{"formula": "gaseous TaBr⁺", "case": "quartet, cation of: tantalum monobromide", "xc": "ωB97X-D3(BJ)", "Hirshfeld charge on the Ta atom [e]": 0.89, "Hirshfeld charge on the Br atom [e]": 0.11, "Hirshfeld spin population on the Ta atom": 2.98, "Hirshfeld spin population on the Br atom": 0.03}
{"formula": "gaseous Ta(allyl)Cl4⁻", "case": "doublet, anion of: (allyl)tetrachlorotantalum", "xc": "ωB97X-D3(BJ)", "Hirshfeld charge on the Ta atom [e]": 0.43, "Hirshfeld charge on the allyl ligand [e]": -0.24, "least positive Hirshfeld charge on one Cl atom [e]": -0.33, "most positive Hirshfeld charge on one Cl atom [e]": -0.28, "Hirshfeld spin population on the Ta atom": 0.69, "Hirshfeld spin population on the allyl ligand": 0.16}
{"formula": "gaseous Ta(NtBu)Br2", "case": "name: dibromo(tert-butylimido)tantalum", "xc": "ωB97X-D3(BJ)", "Hirshfeld charge on the Ta atom [e]": 0.51, "Hirshfeld charge on the tert-butylimido ligand [e]": -0.18, "Hirshfeld charge on each Br atom [e]": -0.16, "Hirshfeld spin population on the Ta atom": 0.99, "Hirshfeld spin population on the tert-butylimido ligand": -0.01, "Hirshfeld spin population on each Br atom": 0.01}
{"formula": "gaseous TaF5(NHMe2)", "case": "name: (dimethylamine)pentafluorotantalum", "xc": "ωB97X-D3(BJ)", "Hirshfeld charge on the Ta atom [e]": 0.87, "least positive Hirshfeld charge on one F atom [e]": -0.24, "most positive Hirshfeld charge on one F atom [e]": -0.21, "Hirshfeld charge on the dimethylamine ligand [e]": 0.30}